DFT results

Calculations on cubic LaAu₅ [F4̄3m] with vdW-DF-cx yield an enthalpy of formation of -0.51 eV/atom. With r²SCAN, we obtain for monoclinic Tl₂Te₅ [C2/m] an enthalpy of formation of -0.16 eV/atom. Calculations on Ga3Al2N3P2 [Cm] with optB88-vdW (remark: doubtful: it includes the strain energy of another functional's geometry) yield an enthalpy of formation of -0.70 eV/atom. Calculations on cubic Fe₄Co₈SiGe₃ [Pm3̄m] with PET-OMat-S (machine-learned potential) yield an enthalpy of formation of -0.22 eV/atom. Calculations on orthorhombic La₆GePb₂ [Amm2] with LAK (remark: doubtful: it includes the strain energy of another functional's geometry) yield an enthalpy of formation of -0.58 eV/atom. With AM05, we obtain for tetragonal KSrBi [P4/nmm] an enthalpy of formation of -0.72 eV/atom. Calculations on cubic LiAu₄Sn [F4̄3m] with PBEsol yield an enthalpy of formation of -0.17 eV/atom. Calculations on rhombohedral Cd₆S₃Se₂Te [R3m] with PBEsol yield an enthalpy of formation of -0.53 eV/atom. With LDA, we obtain for cubic ZrIn₆ [Fm3̄m] an enthalpy of formation of -0.15 eV/atom. With LDA, we obtain for tetragonal Pt₄CoNi₅ [P4/mmm] an enthalpy of formation of -0.04 eV/atom. Calculations on MoRuIrO6 [P3m1] with HSE06 (remark: doubtful: it includes the strain energy of another functional's geometry) yield an enthalpy of formation of -1.03 eV/atom. With r²SCAN, we obtain for orthorhombic Cd₃BaO₄ [Cmmm] an enthalpy of formation of -1.56 eV/atom.